{"compound": "trigonal In2BAs3", "space_group": "P3m1", "method": "DFT (r2SCAN)", "V/N [Å³/atom]": 23.6}
{"compound": "rhombohedral Mn2CoAgSb2", "space_group": "R3m", "system": "-3% uniaxial strain along [11-20]", "method": "DFT-PBE", "density of states N(E) averaged over approximately EF ± 0.2 eV [states/eV per atom]": 0.337, "spin polarization ratio near the Fermi energy [%]": 69.87, "maximum spin magnetic moment on a single atom [μ_B]": 3.844, "strain energy per atom [meV per atom]": 3.719, "uniaxial tensile stress (negative in compression) [GPa]": -2.047}